Calculated properties

monoclinic BiSb3S2Se2Te2 (space group Cm, monoclinic) by SevenNet-0 (machine-learned potential) (remark: doubtful: it includes the strain energy of another functional's geometry) => alloy formation enthalpy from the C2/m parent compounds Sb2SSeTe and Bi2SSeTe -0.946 meV atom⁻¹